Computed values

| formula | symmetry | system | theory | result |
|---|---|---|---|---|
| Ta2NbSb | P4_2/mmc | - | PET-MAD-S 1.6 (machine-learned potential) | single-crystal elastic constant C44 65.00 GPa; Poisson's ratio (Hill) 0.274; longitudinal acoustic velocity (polycrystalline average) 4.567 km s⁻¹; shear sound speed (polycrystalline) 2.550 km s⁻¹; θD from the mean sound velocity 320.6 K |
| NiAuTe | P4/nmm | - | DFT (LDA) | volume 17 Å³/atom |
| CsHgBiBr3Cl3 | P1 | - | r²SCAN0 | computed lowest direct bandgap 4.980 eV |
| W2Mo2S7Se | P3m1 | -1.5% biaxial strain in the (0001) plane | GLLB-SC | computed band gap Eg 1.3 eV |